Computed values

Y2SnGe [C2/m], 2 + 2 superlattice | LDA (remark: doubtful: it includes the strain energy of another functional's geometry) | formation energy: -0.88 eV atom⁻¹
CuCaBaLiO₄ [Pmmm], superlattice with 1/1 periodicity | SevenNet-l3i5 (machine-learned potential) | average volume per atom: 13.8 Å³ per atom